| Compound | Case | Functional | Result |
|---|---|---|---|
| tetragonal (P42/nmc) ZrO2 with Fe on 6.25% of the cation sites and compensating vacancies on 1.56% of the O sites | stress-free, one quasi-random Zr30Fe2O63 cell | r2SCAN+rVV10 | mean Bader net atomic charge on iron 1.85 e; mean Bader net atomic charge on zirconium 2.69 e; mean Bader net atomic charge on oxygen -1.34 e |
| Fe-doped m-HfO$_2$ (P21/c), 18.8 cat% Fe, with 4.69% compensating O vacancies | fully relaxed Hf$_{26}$Fe$_6$O$_{61}$ supercell, one special quasi-random structure | r2SCAN+rVV10 | mean Bader net atomic charge on iron 1.86 e; mean Bader net atomic charge on hafnium 2.71 e; mean Bader net atomic charge on oxygen -1.34 e |